DFT results

Q: What does DFT (r2SCAN) give for Ta₄Pt (Fmmm)?
A: The electronic density of states near the Fermi level (within about 0.4 eV) is 0.950 states/eV per atom.

Q: What does PET-OMat-S+D3(BJ) (machine-learned potential) give for Hg₃Al₃S₃IBr₂ (P31m)?
A: The Voigt–Reuss–Hill shear modulus is 11.09 GPa, the Young's modulus E in the Hill approximation is 28.02 GPa, the highest Γ-point phonon frequency of the simulation cell is 498.4 cm⁻¹ and the νH is 0.264.

Task: estimate the DSH result for BeHgZnTe₃ (Imm2).
Answer: calculated direct gap Eg,dir 1.894 eV

Q: What does PET-OMAD-S (machine-learned potential) give for Nb₂Mo₄IrPt (Pm)?
A: The volume is 16 Å^3/atom.